Calculated properties

Substitutional P on the C site (PC) (next to 3 Hf and 1 Si) in C2 Hf1 Si1 in #160 (+2.25% biaxial strain in the (0001) plane (indexed on the ordered cell), 3.85% P doping) was studied in revPBE (remark: doubtful: the moment doesn't fit the electron count, so bands are partly filled on this k-mesh), where its total magnetization of the cell equals 0.759 μ_B and its highest spin moment of any atom equals 0.042 μ_B.
Substitutional Sb on the Ti site (SbTi) (site 2 of 2) in Hf1 O8 Ti2 Zr1 in #6 (1 out of 4) was studied in DFT-PBEsol, where its total magnetization of the cell equals 1 μ_B and its highest spin moment of any atom equals 0.139 μ_B.
Within DFT-r2SCAN, substitutional Ge on the As site (GeAs) in aluminum arsenide (1 out of 27) (remark: doubtful) is found to have a total magnetization of the cell of 0.249 μ_B and a highest spin moment of any atom of 0.045 μ_B.
Within DFT-PBE, a neutral Ge-on-Ti antisite defect (Ge_Ti) (site 2 of 2) in Ge1 O8 Ti2 V1 in #35 (simulation box of 24 atoms) is found to have a total magnetization of the cell of 1.999 μ_B and a highest spin moment of any atom of 0.920 μ_B.
Within DFT-PBE, a neutral Cs self-interstitial (Cs_i) in vacancy-ordered double perovskite cesium hexachloromolybdate(IV) in #225 (simulation box of 36 atoms) is found to have a total magnetization of the cell of 9 μ_B and a highest spin moment of any atom of 1.574 μ_B.
Within DFT-PBE, the neutral Cu interstitial (Cu_i) in Mg1 Pb1 Se1 Te1 in #160 (simulation box of 28 atoms) (remark: doubtful) is found to have a total magnetization of the cell of 0.210 μ_B and a highest spin moment of any atom of 0.008 μ_B.
Within DFT-r2SCAN, a neutral B self-interstitial (B_i) in B1 N2 Na3 in #14 (simulation box of 24 atoms) is found to have a total magnetization of the cell of 1 μ_B and a highest spin moment of any atom of 0.162 μ_B.
Within DFT-PBE, substitutional F on the O site (FO) in O3-type sodium chromite (1 out of 14) (remark: not the ground state) is found to have a total magnetization of the cell of 22 μ_B and a highest spin moment of any atom of 3.040 μ_B.